Calculated properties

1. clean (2 × 1) Si(001) surface, band of the rock of SiH2 bonded to Si (mixed with the wag of SiH2 bonded to Si; one mode per cell) at the reacting site after the step Si2H6(g) → Si2H5* + H* (at the two atoms of one dimer (bare Si and bare Si)), cell area 2.4 nm²: PBEsol (remark: the product may have lower forms) harmonic wavenumber 502 cm-1
2. hydroxylated α-cristobalite SiO₂(101) (single silanols, 4.9 OH/nm²), band of the torsion of OH bonded to Si (2 modes per cell) at the reacting site before the step Hf-O-H* + ZrCl4 → Hf-O-ZrCl3* + HCl (earlier: HfCl4 binds at O-H and loses Cl as HCl, then H2O replaces the grafted group's Cl with OH, releasing HCl (three times)), cell area 1.6 nm²: rev-vdW-DF2 (remark: such values missed their lab check in r2SCAN+rVV10) harmonic wavenumber (intensity-weighted mean) 807 cm-1
3. monoclinic HfO2 (P21/c), Ca on Hf's site next to Si on Hf's site, charge -2, C1 symmetry, local vibrational mode: the 2nd highest of 2: RPBE at r²SCAN's lattice (remark: its lab check passed, but had no case like this; the structure may be metastable in r2SCAN) harmonic wavenumber 851 cm-1